Simulation summary

When $\mathrm{Ga_{Zn}}$ in Mg-Ni-Zn compound MgNi$_{4}$Zn (space group #216) (1 of 4 replaced) is calculated with SCAN (remark: doubtful: it includes the strain energy of another functional's geometry), the ΔE$_{sub}$ is -0.30 eV. When the (100) surface plane of Sr$_{2}$Cu$_{2}$ZnO$_{2}$S$_{2}$ (space group #139) (thickness t = 7.9 Å) is calculated with DFT-PBEsol, the EA is 3.36 eV. When a (010) film of calcium vanadium oxide (Ca$_{2}$VO$_{4}$) (roughly 14 angstroms thick, using the ordered phase's crystallographic axes) is calculated with DFT-PBEsol, the a is 3.176 Å, the b lattice parameter is 5.623 Å, the mean nearest-neighbour distance is 2.016 Å and the thickness excluding van der Waals radii is 12.46 Å. We ran r2SCAN+rVV10 on the (11-20) surface plane of barium ruthenium platinum oxide (BaRuPtO$_{6}$) (space group #149) (thickness t = 10.5 Å) (remark: doubtful: it includes the strain energy of another functional's geometry) and found that its surface formation energy is 1.03 J/m^2.